{"formula": "AlIn2O4", "sg": "P-3m1", "xc": "r²SCAN", "net magnetic moment μ [Bohr magnetons per atom]": 0.0}
{"formula": "Nd2O6TiV", "sg": "I4/m", "xc": "r²SCAN", "remark": "4f moments left out", "net magnetic moment μ [Bohr magnetons per atom]": 0.0}
{"formula": "FePd2Te2", "sg": "P21/m", "xc": "r²SCAN", "net magnetic moment μ [Bohr magnetons per atom]": 0.6}
{"formula": "Mg3O5Sr2", "sg": "C2/m", "xc": "r²SCAN", "net magnetic moment μ [Bohr magnetons per atom]": 0.0}
{"formula": "trinickel bis(arsenate)", "sg": "R-3m", "xc": "r2SCAN+U", "net magnetic moment μ [Bohr magnetons per atom]": 0.0}
{"formula": "BC2KO6", "sg": "I-42d", "xc": "HSE06", "net magnetic moment μ [Bohr magnetons per atom]": 0.0}
{"formula": "chromium(II) hydride", "sg": "I4/mmm", "xc": "r²SCAN", "net magnetic moment μ [Bohr magnetons per atom]": 0.0}
{"formula": "CdCuFeO5Sn", "sg": "Pmn21", "xc": "r2SCAN+U", "net magnetic moment μ [Bohr magnetons per atom]": 0.0}
{"formula": "Ag4BaBi4Sr3", "sg": "P2/m", "xc": "r2SCAN+rVV10", "net magnetic moment μ [Bohr magnetons per atom]": 0.0}
{"formula": "double perovskite barium yttrium niobate", "xc": "r²SCAN", "net magnetic moment μ [Bohr magnetons per atom]": 0.0}
{"formula": "CNi2Sc4", "sg": "Fd-3m", "xc": "PBEsol", "net magnetic moment μ [Bohr magnetons per atom]": 0.0}
{"formula": "NbO8Ta2", "sg": "P1", "xc": "r²SCAN", "net magnetic moment μ [Bohr magnetons per atom]": 0.0}
{"formula": "In7Si2", "sg": "R-3m", "xc": "r²SCAN", "net magnetic moment μ [Bohr magnetons per atom]": 0.0}
{"formula": "BeBiGe14Li", "sg": "F-43m", "xc": "r²SCAN", "net magnetic moment μ [Bohr magnetons per atom]": 0.0}
{"formula": "rhombohedral barium carbodiimide", "xc": "r2SCAN+rVV10", "net magnetic moment μ [Bohr magnetons per atom]": 0.0}
{"formula": "MnRhCuAl2", "sg": "I4mm", "xc": "r²SCAN", "remark": "the magnetic order is undecided", "net magnetic moment μ [Bohr magnetons per atom]": 0.0}
{"formula": "BaIr2Si2", "sg": "I4/mmm", "xc": "r²SCAN", "net magnetic moment μ [Bohr magnetons per atom]": 0.0}
{"formula": "B3Ta4", "sg": "Pmmm", "xc": "r²SCAN", "net magnetic moment μ [Bohr magnetons per atom]": 0.0}
{"formula": "B3CoFe3", "sg": "Pnma", "xc": "r²SCAN", "remark": "the magnetic order is undecided", "net magnetic moment μ [Bohr magnetons per atom]": 1.0}
{"formula": "Ge2NbTi3", "sg": "I4mm", "xc": "r²SCAN", "net magnetic moment μ [Bohr magnetons per atom]": 0.0}
{"formula": "InMg3Sr", "sg": "Pnma", "xc": "r²SCAN", "net magnetic moment μ [Bohr magnetons per atom]": 0.0}
{"formula": "CuGeMoP3", "sg": "P3m1", "xc": "r2SCAN+rVV10", "net magnetic moment μ [Bohr magnetons per atom]": 0.0}
{"formula": "CuLaO3", "sg": "R-3c", "xc": "HSE06", "net magnetic moment μ [Bohr magnetons per atom]": 0.0}
{"formula": "Cr2Ga", "sg": "P-3m1", "xc": "r2SCAN+rVV10", "net magnetic moment μ [Bohr magnetons per atom]": 0.0}